DFT results

| compound | system | theory | remark | result |
|---|---|---|---|---|
| thermal ALD of NiSi on Ni/Si-terminated NiSi(111) from Ni(dmap)2, then SiH2I2 | doses: 10 Pa for 2 s then 100 Pa for 10 s, with 5 s purges, dmap: 1-dimethylamino-2-propoxide | a mean-field microkinetic model on optB88-vdW//rev-vdW-DF2 (worse than guessing on published processes) | this model missed its lab check; the precursor already loosens a ligand as it lands; the model has no sink for the precursor's carbon, so any that stays limits growth; some by-products' volatility is assumed; saturation is unsure, as dense layers rebuild the surface; no growth of NiSi, with solid C favoured; that may be false, as this functional puts deposition too far uphill; not yet steady | net per-cycle Ni growth at 200 °C 0.047 atoms/nm²; net per-cycle Si growth at 200 °C 0.093 atoms/nm² |
| thermal ALD of Ni2Si on Ni-terminated δ-Ni2Si(100) (axes b < a < c) from Ni(iPr-dad)2, then SiCl4, then H2 | doses: 10 Pa for 2 s then 100 Pa for 10 s then 100 Pa for 10 s, with 5 s purges, iPr-dad: 1,4-diisopropyl-1,4-diazabutadiene | a mean-field microkinetic model on optB88-vdW//rev-vdW-DF2 (worse than guessing on published processes) | this model missed its lab check; growth from the precursor alone may be false; the model has no sink for the precursor's carbon, so any that stays limits growth; unlimited, CVD-like growth from an endless supply of gas, off the film's composition, with solid C favoured | net per-cycle Ni growth at 300 °C 42 atoms/nm²; net per-cycle Si growth at 300 °C 1.6 atoms/nm²; net per-cycle Ni growth at 400 °C 250 atoms/nm²; net per-cycle Si growth at 400 °C 1.8 atoms/nm² |
| thermally activated (plasma-free) ALD of NiSi2 on NiSi2(111) with Si termination, half-cycles in the order Ni(CO)4, SiH2I2 | doses: 10 Pa for 2 s then 100 Pa for 10 s, with 5 s purges | a mean-field microkinetic model on RPBE//rev-vdW-DF2 (worse than guessing on published processes) | this model missed its lab check; growth from the precursor alone may be false; the model has no sink for the precursor's carbon, so any that stays limits growth; saturation is unsure, as dense layers rebuild the surface; no growth of NiSi2; that may be false, as this functional puts deposition too far uphill | net per-cycle Ni growth at 400 °C 0.00 atoms/nm²; net per-cycle Si growth at 400 °C 0.00 atoms/nm² |